formula; symmetry; system; theory; calculated smallest direct gap [eV]; measured
lithium aluminum disulfide; P3m1; (11-20) face, t_film = 9.4 Å; HSE06@PBE; 3.621; -
CdI2-type MgBr2; P-3m1; sheet, 4 layers; r2SCAN+D3(BJ); 5.404; bulk MgBr2 (P-3m1): band gap 8.2 eV
ordered In0.5Ga0.5Se; R3m; two-dimensional (2D) nanosheet, 3 layers thick; HSE; 1.567; -
hafnium silicate; Cmmm; (010) face, t_film = 6.6 Å; GGA-PBEsol; 2.001; -